DFT results

At the r²SCAN+U level, CaV4O10 (Pmm2) shows a magnetization M of 0.00 μB per atom.

According to DFT-r2SCAN, CuCoVO4(OH) (P212121, #19) has a magnetization M of 0.22 μB per atom.

At the DFT-r2SCAN level, Hf3Ti2Si3B (P63/mcm, #193) (remark: the magnetic order is undecided) shows a magnetization M of 0.00 μB per atom.

At the DFT-HSE06 level, ScHO (Pnma, #62) shows a magnetization M of 0.00 μB per atom.

According to DFT-r2SCAN, AlIr2O6 (Pbcn, #60) has a magnetization M of 0.09 μB per atom.

At the r²SCAN+U level, SrV2O5 (Pmmn, #59) shows a magnetization M of 0.00 μB per atom.

At the DFT-PBEsol level, Sc7Si12 (P6/m, #175) shows a magnetization M of 0.00 μB per atom.

At the DFT-r2SCAN level, LuCuAsO (P4/nmm, #129) shows a magnetization M of 0.00 μB per atom.

At the DFT-r2SCAN level, NdCrS3 (P21/c, #14) (remark: 4f moments left out) shows a magnetization M of 0.00 μB per atom.

At the DFT-r2SCAN level, K3Mo4O12 (Im-3m) shows a magnetization M of 0.00 μB per atom.

At the DFT-r2SCAN level, ScZr2N3 (P63mc) shows a magnetization M of 0.00 μB per atom.

At the DFT-PBEsol level, ScZr4AlSi2N (C2/m, #12) shows a magnetization M of 0.00 μB per atom.